Calculations on MoO2Cl2 adsorbed on Mo(110) with detailed balance with unit sticking on r2SCAN+rVV10//rev-vdW-DF2 (remark: the same calculation in rev-vdW-DF2 missed its lab check on binding energies) yield a log10 of the desorption rate constant in s⁻¹ at 200 °C of -40.6, a log10 of the desorption rate constant in s⁻¹ at 300 °C of -30.4 and a log10 of the desorption rate constant in s⁻¹ at 400 °C of -23.3. With detailed balance with unit sticking on rev-vdW-DF2, we obtain for SiI3N(CH3)2 adsorbate on the silicon-terminated (111) face of TiSi2 in the C54 structure (remark: this method missed its lab check on binding energies) a log10 of the desorption rate constant in s⁻¹ at 200 °C of 9.5, a log10 of the desorption rate constant in s⁻¹ at 300 °C of 11.0 and a log10 of the desorption rate constant in s⁻¹ at 400 °C of 12.0. With detailed balance with unit sticking on rev-vdW-DF2, we obtain for the RhF5 adsorbate on the Al/Rh-terminated RhAl(110) facet (remark: this method missed its lab check on binding energies) a log10 of the desorption rate constant in s⁻¹ at 200 °C of -59.2, a log10 of the desorption rate constant in s⁻¹ at 300 °C of -46.0 and a log10 of the desorption rate constant in s⁻¹ at 400 °C of -36.8. With detailed balance with unit sticking on r2SCAN+rVV10//rev-vdW-DF2, we obtain for HN(CH3)2(ads) on PtSi(011) (b < a < c setting) with outermost Si layer (remark: the same calculation in rev-vdW-DF2 missed its lab check on binding energies) a log10 of the desorption rate constant in s⁻¹ at 200 °C of -2.3, a log10 of the desorption rate constant in s⁻¹ at 300 °C of 1.0 and a log10 of the desorption rate constant in s⁻¹ at 400 °C of 3.3. Calculations on AlH(CH3)2 adsorbed on Al-terminated θ-CuAl2(001) with detailed balance with unit sticking on RPBE//rev-vdW-DF2 (remark: the same calculation in rev-vdW-DF2 missed its lab check on binding energies) yield a log10 of the desorption rate constant in s⁻¹ at 200 °C of 7.5, a log10 of the desorption rate constant in s⁻¹ at 300 °C of 9.1 and a log10 of the desorption rate constant in s⁻¹ at 400 °C of 10.2. Calculations on MoH2Cp2 adsorbed on Si-terminated hexagonal MoSi2(10-11) with detailed balance with unit sticking on optB88-vdW//rev-vdW-DF2 (remark: the same calculation in rev-vdW-DF2 missed its lab check on binding energies) yield a log10 of the desorption rate constant in s⁻¹ at 200 °C of 3.4, a log10 of the desorption rate constant in s⁻¹ at 300 °C of 5.8 and a log10 of the desorption rate constant in s⁻¹ at 400 °C of 7.4. Calculations on the SiO adsorbate on the Al/Ni-terminated NiAl(110) facet with detailed balance with unit sticking on optB88-vdW//rev-vdW-DF2 (remark: the same calculation in rev-vdW-DF2 missed its lab check on binding energies) yield a log10 of the desorption rate constant in s⁻¹ at 200 °C of -6.4, a log10 of the desorption rate constant in s⁻¹ at 300 °C of -2.5 and a log10 of the desorption rate constant in s⁻¹ at 400 °C of 0.3. With detailed balance with unit sticking on RPBE//rev-vdW-DF2, we obtain for C2H4(ads) on Ru(10-15) (remark: the same calculation in rev-vdW-DF2 missed its lab check on binding energies) a log10 of the desorption rate constant in s⁻¹ at 200 °C of 5.1, a log10 of the desorption rate constant in s⁻¹ at 300 °C of 7.0 and a log10 of the desorption rate constant in s⁻¹ at 400 °C of 8.4. With detailed balance with unit sticking on r2SCAN+rVV10//rev-vdW-DF2, we obtain for AlCp adsorbed on Al-terminated Al3Ta(110) (remark: the same calculation in rev-vdW-DF2 missed its lab check on binding energies) a log10 of the desorption rate constant in s⁻¹ at 200 °C of -0.6, a log10 of the desorption rate constant in s⁻¹ at 300 °C of 2.3 and a log10 of the desorption rate constant in s⁻¹ at 400 °C of 4.3. With detailed balance with unit sticking on r2SCAN+rVV10//rev-vdW-DF2, we obtain for cyclo[CH2CH2CH2CHCH]* on Si-terminated IrSi(011) (lattice axes b < a < c) (remark: the same calculation in rev-vdW-DF2 missed its lab check on binding energies) a log10 of the desorption rate constant in s⁻¹ at 200 °C of 3.5, a log10 of the desorption rate constant in s⁻¹ at 300 °C of 6.0 and a log10 of the desorption rate constant in s⁻¹ at 400 °C of 7.8. With detailed balance with unit sticking on rev-vdW-DF2, we obtain for AlH2(CH3) adsorbed on Al-terminated γ-TiAl(110) (remark: this method missed its lab check on binding energies) a log10 of the desorption rate constant in s⁻¹ at 200 °C of -3.8, a log10 of the desorption rate constant in s⁻¹ at 300 °C of -0.2 and a log10 of the desorption rate constant in s⁻¹ at 400 °C of 2.3. With detailed balance with unit sticking on rev-vdW-DF2, we obtain for SiH3OC(CH3)(CHC(CH3)(O)) adsorbed on Si-terminated CoSi2(111) (remark: this method missed its lab check on binding energies; a lower, chelated state may have been missed) a log10 of the desorption rate constant in s⁻¹ at 200 °C of 7.2, a log10 of the desorption rate constant in s⁻¹ at 300 °C of 9.2 and a log10 of the desorption rate constant in s⁻¹ at 400 °C of 10.6. With detailed balance with unit sticking on optB88-vdW//rev-vdW-DF2, we obtain for SiCl3F on Si-terminated MnP-type RhSi(011), axes b < a < c (remark: the same calculation in rev-vdW-DF2 missed its lab check on binding energies) a log10 of the desorption rate constant in s⁻¹ at 200 °C of 11.0, a log10 of the desorption rate constant in s⁻¹ at 300 °C of 11.7 and a log10 of the desorption rate constant in s⁻¹ at 400 °C of 12.3. Calculations on NO adsorbed on Ir(111) with detailed balance with unit sticking on rev-vdW-DF2 (remark: this method missed its lab check on binding energies) yield a log10 of the desorption rate constant in s⁻¹ at 200 °C of -6.4, a log10 of the desorption rate constant in s⁻¹ at 300 °C of -2.4 and a log10 of the desorption rate constant in s⁻¹ at 400 °C of 0.4. With detailed balance with unit sticking on optB88-vdW//rev-vdW-DF2, we obtain for Al(acac)(CH3)2 adsorbed on Rh(211) (acac: acetylacetonate) (remark: the same calculation in rev-vdW-DF2 missed its lab check on binding energies; some starts fell apart, so it may be short-lived) a log10 of the desorption rate constant in s⁻¹ at 200 °C of -3.8, a log10 of the desorption rate constant in s⁻¹ at 300 °C of 0.2 and a log10 of the desorption rate constant in s⁻¹ at 400 °C of 3.0. With detailed balance with unit sticking on RPBE//rev-vdW-DF2, we obtain for IrCp(CO)2 adsorbed on Al/Ir-terminated IrAl(110) (remark: the same calculation in rev-vdW-DF2 missed its lab check on binding energies) a log10 of the desorption rate constant in s⁻¹ at 200 °C of 6.2, a log10 of the desorption rate constant in s⁻¹ at 300 °C of 8.4 and a log10 of the desorption rate constant in s⁻¹ at 400 °C of 9.9. Calculations on H2O(ads) on Co(0001) with detailed balance with unit sticking on optB88-vdW//rev-vdW-DF2 (remark: the same calculation in rev-vdW-DF2 missed its lab check on binding energies) yield a log10 of the desorption rate constant in s⁻¹ at 200 °C of 10.7, a log10 of the desorption rate constant in s⁻¹ at 300 °C of 11.3 and a log10 of the desorption rate constant in s⁻¹ at 400 °C of 11.7. Calculations on SiI3CH3 adsorbed on Si-terminated NbSi2(10-12) with detailed balance with unit sticking on r2SCAN+rVV10//rev-vdW-DF2 (remark: the same calculation in rev-vdW-DF2 missed its lab check on binding energies; an adsorbed state has a lower form, perhaps behind a barrier) yield a log10 of the desorption rate constant in s⁻¹ at 200 °C of 9.8, a log10 of the desorption rate constant in s⁻¹ at 300 °C of 11.0 and a log10 of the desorption rate constant in s⁻¹ at 400 °C of 11.9. With detailed balance with unit sticking on RPBE//rev-vdW-DF2, we obtain for AlH2Cp adsorbed on Al-terminated RuAl(100) (remark: the same calculation in rev-vdW-DF2 missed its lab check on binding energies) a log10 of the desorption rate constant in s⁻¹ at 200 °C of 2.0, a log10 of the desorption rate constant in s⁻¹ at 300 °C of 4.8 and a log10 of the desorption rate constant in s⁻¹ at 400 °C of 6.7. With detailed balance with unit sticking on r2SCAN+rVV10//rev-vdW-DF2, we obtain for Ni(EtCp)2 adsorbed on Ni/Si-terminated NiSi(111) (remark: the same calculation in rev-vdW-DF2 missed its lab check on binding energies) a log10 of the desorption rate constant in s⁻¹ at 200 °C of -0.4, a log10 of the desorption rate constant in s⁻¹ at 300 °C of 3.2 and a log10 of the desorption rate constant in s⁻¹ at 400 °C of 5.8. With detailed balance with unit sticking on rev-vdW-DF2, we obtain for MoI3 on Si-terminated Mo5Si3(110) (remark: this method missed its lab check on binding energies) a log10 of the desorption rate constant in s⁻¹ at 200 °C of -42.6, a log10 of the desorption rate constant in s⁻¹ at 300 °C of -31.8 and a log10 of the desorption rate constant in s⁻¹ at 400 °C of -24.3. With detailed balance with unit sticking on rev-vdW-DF2, we obtain for Al(CH3CH(CH2)CH3)2Cp(ads) on aluminum/cobalt-terminated CoAl(110) (remark: this method missed its lab check on binding energies) a log10 of the desorption rate constant in s⁻¹ at 200 °C of -11.5, a log10 of the desorption rate constant in s⁻¹ at 300 °C of -5.8 and a log10 of the desorption rate constant in s⁻¹ at 400 °C of -1.9. With detailed balance with unit sticking on rev-vdW-DF2, we obtain for TiI3 adsorbed on N/Ti-terminated TiN(100) (remark: this method missed its lab check on binding energies) a log10 of the desorption rate constant in s⁻¹ at 200 °C of -18.7, a log10 of the desorption rate constant in s⁻¹ at 300 °C of -12.3 and a log10 of the desorption rate constant in s⁻¹ at 400 °C of -7.9. With detailed balance with unit sticking on optB88-vdW//rev-vdW-DF2, we obtain for Ni(CH2CHCH2)Cp adsorbed on Ni-terminated δ-Ni2Si(100) (axes b < a < c) (remark: the same calculation in rev-vdW-DF2 missed its lab check on binding energies) a log10 of the desorption rate constant in s⁻¹ at 200 °C of -14.1, a log10 of the desorption rate constant in s⁻¹ at 300 °C of -8.4 and a log10 of the desorption rate constant in s⁻¹ at 400 °C of -4.4. Calculations on CH3CHCH2 adsorbed on Ru/Si-terminated CsCl-type RuSi(110) with detailed balance with unit sticking on optB88-vdW//rev-vdW-DF2 (remark: the same calculation in rev-vdW-DF2 missed its lab check on binding energies) yield a log10 of the desorption rate constant in s⁻¹ at 200 °C of 8.5, a log10 of the desorption rate constant in s⁻¹ at 300 °C of 10.0 and a log10 of the desorption rate constant in s⁻¹ at 400 °C of 11.0. With detailed balance with unit sticking on rev-vdW-DF2, we obtain for the TiF4 adsorbate on the Si/Ti-terminated Ti5Si3(0001) facet (remark: this method missed its lab check on binding energies; the program warned about an electronic state) a log10 of the desorption rate constant in s⁻¹ at 200 °C of -8.2, a log10 of the desorption rate constant in s⁻¹ at 300 °C of -3.8 and a log10 of the desorption rate constant in s⁻¹ at 400 °C of -0.8. Calculations on cyclo[C(CH2)CHCHCHCH] adsorbed on Sc/Si-terminated ScSi(010) (axes c < a < b) with detailed balance with unit sticking on RPBE//rev-vdW-DF2 (remark: the same calculation in rev-vdW-DF2 missed its lab check on binding energies) yield a log10 of the desorption rate constant in s⁻¹ at 200 °C of -3.8, a log10 of the desorption rate constant in s⁻¹ at 300 °C of -0.1 and a log10 of the desorption rate constant in s⁻¹ at 400 °C of 2.5. With detailed balance with unit sticking on optB88-vdW//rev-vdW-DF2, we obtain for WF3(ads) on W(110) (remark: the same calculation in rev-vdW-DF2 missed its lab check on binding energies) a log10 of the desorption rate constant in s⁻¹ at 200 °C of -38.2, a log10 of the desorption rate constant in s⁻¹ at 300 °C of -28.4 and a log10 of the desorption rate constant in s⁻¹ at 400 °C of -21.5.